DFT results

compound & case & theory & remark & Co 2p3/2 binding energy shift relative to the substrate peak [eV] \\
\hline
adsorbate-free Co(0001) & surface Co atom (bonded to 9 Co, and to P of the adsorbate; level with the adsorbate-free surface's top heavy atom; one of 3 alike) beside reacted PCl3 (split into P (on Co) and 3 × Cl (on Co)), coverage 1.19 per nm² & RPBE ΔSCF on r²SCAN+rVV10 geometries & its lab check passed, but had no case like this; other products may be lower; about the mean of a spin-split line & -0.06 \\